TbHo3S6 (P21/m), F on S's site, site 2e at 0.81 0.25 0.25 by HSE (remark: 4f levels left out) -> (+1/0) defect level above the top of the valence band 1.86 eV, (+1/0) defect level below the bottom of the conduction band 0.04 eV
AlSiO3 (P-31m), O vacancy by DD-RSH-CAM -> (+2/+1) defect level above the top of the valence band 3.12 eV, (+2/+1) defect level below the bottom of the conduction band 5.65 eV, (+1/0) defect level above the top of the valence band 3.54 eV, (+1/0) defect level below the bottom of the conduction band 5.23 eV, (0/-1) defect level above the top of the valence band 7.19 eV, (0/-1) defect level below the bottom of the conduction band 1.58 eV
CaPd3V4O12 (No. 204), (1 0 0) face, 2 O termination above 2 O and 4 V and, on the other side, CaPd3O4 termination above 2 O by r²SCAN -> γ_avg 1.16 J/m2, mean direction-averaged surface stress (tensile positive) 0.9 N/m
LuAgPb (No. 189), (0001) face, Ag3Pb2 termination above Lu3Pb by r²SCAN -> workfunction 4.59 eV
4H-SiC (No. 186), defect pair of F on the C site and Ge on the Si site by r²SCAN -> metastable (+3/+2) defect level above the top of the valence band 0.58 eV, metastable (+2/+1) defect level above the top of the valence band 0.45 eV
CaLaBiFeO6 (Pc), (10-1) surface, ending in O over O, O and LaBiFe and, on the other side, ending in O over O, O and Ca by r²SCAN -> γ_avg 0.72 J/m2, mean direction-averaged surface stress (tensile positive) 1.5 N/m
RbLiBr2 (Cmcm), (100) surface, ending in RbLiBr2 over RbLiBr2, from the bulk band edges by r²SCAN+rVV10 -> ionization energy 6.57 eV
monoclinic HfO2 (P21/c), C on O's site next to Nb on Hf's site by HSE -> μ_spin(q = +4) 1 μ_B, μ_spin(q = +3) 0 μ_B, μ_spin(q = +2) 1 μ_B, μ_spin(q = -1) 0 μ_B, μ_spin(q = -2) 1 μ_B, μ_spin(q = -3) 2 μ_B
Bi2P4O13 (No. 15), Cl on the O site, Wyckoff site 8f, x = 0.11, y = 0.49, z = 0.39 by HSE (remark: further charges may be stable) -> (+1/-1) defect level above the top of the valence band 3.81 eV, (+1/-1) defect level below the bottom of the conduction band 2.53 eV
ordered AgInTe0.5Se1.5 (No. 5), In-site vacancy, optimal growth conditions for forming the defect by r²SCAN+rVV10 with HSE06 band edges (remark: further charges may be stable) -> formation energy ΔEf with the Fermi level at the center of the bandgap 2.16 eV
NbIrS4 (No. 31), (0 1 3) face, S termination above S (out of IrS2), a half layer of S, Nb (out of Nb2S), S, IrS, NbS and S, from the bulk band edges by r²SCAN+rVV10 -> ionization energy 6.02 eV
Hf0.1Zr0.9S3 (No. 11), random alloy by r²SCAN+rVV10 -> ΔH_mix 0.0 meV atom⁻¹, regular-solution coefficient of the mixing energy 0.002 eV per shared site, theoretical density 3.90 g/cc, excess volume relative to Vegard's law 0.1 %
W0.25Au0.75 (No. 229), random alloy by r²SCAN (remark: The cell didn't keep the structure that is given, since its atoms lie 0.45 Å (rms) from their sites and it was strained by 13%, so its values are those of a distorted form) -> mean atomic volume 17.1 Å³ per atom
InGaZnO4 (No. 10), defect pair of Si on the Ga site and an In-site vacancy, long-range-ordered alloy by HSE (remark: Si_Ga–v_In(+2) can rearrange into a lower defect; the host may rearrange around Si_Ga–v_In(+2); a lower state of Si_Ga–v_In(+2) may be missing; Si_Ga–v_In can rearrange into a lower defect; the host may rearrange around v_In(0)) -> binding energy of the complex (energy released on pairing) for Si_Ga⁺¹ + V_In⁰ + h⁺ -> (Si_Ga-V_In)⁺² 0.82 eV
BaCdSbF (No. 129), (1 0 1) face, Ba termination above CdF by r²SCAN+rVV10 -> surface energy σ 0.66 J/m2
MnAl (Pmma), (101) surface, ending in Al over Mn and Al by r²SCAN -> scalar surface stress ½ Tr f (positive if tensile) 1.0 N/m
Si-I, defect pair of substitutional C and Co at an interstitial site by HSE (remark: shallow levels aren't counted) -> most positive stable charge state 1 e, lowest stable q 0 e
La3Cu4P4O2 (No. 139), (1 0 1) face, a half layer of La termination above Cu by r²SCAN -> workfunction 3.21 eV
alpha-Al2O3 (No. 167), defect pair of Ge on the Al site and Zr on the Al site by PBE0 -> binding energy of the complex (energy released on pairing) for Ge_Al⁺¹ + Zr_Al⁺¹ -> (Ge_Al-Zr_Al)⁺² -0.36 eV, binding energy of the complex (energy released on pairing) for Ge_Al⁻¹ + Zr_Al⁺¹ -> (Ge_Al-Zr_Al)⁰ 1.49 eV, binding energy of the complex (energy released on pairing) for Ge_Al⁻¹ + Zr_Al⁰ -> (Ge_Al-Zr_Al)⁻¹ 0.92 eV, binding energy of the complex (energy released on pairing) for Ge_Al⁻¹ + Zr_Al⁻¹ -> (Ge_Al-Zr_Al)⁻² 1.38 eV
La3BeAlS7 (No. 173), Pr on the La site by r²SCAN with HSE06 band edges -> number of unpaired spins in the +1 charge state (4f electrons not counted) 1, number of unpaired spins in the 0 charge state (4f electrons not counted) 0.00
BaZr4(PO4)6 (R-3), O vacancy, site 18f at -0.02 0.18 0.8, in the growth that favours it most by r²SCAN with HSE06 band edges -> formation energy ΔEf with the Fermi level at the center of the bandgap 1.40 eV
2H-GaS, Ga-site vacancy by HSE (remark: further charges may be stable) -> (-1/-3) defect level above the top of the valence band 2.31 eV, (-1/-3) defect level below the bottom of the conduction band 0.09 eV
La4As3 (No. 220), neutral As-site vacancy, As-rich regime by r²SCAN+rVV10 -> defect formation energy (no ionic relaxation) 4.55 eV
NH4LiSO4 (Pna21), (110) surface, ending in O over 2 H, from the bulk band edges by HSE -> electron affinity χ 0.51 eV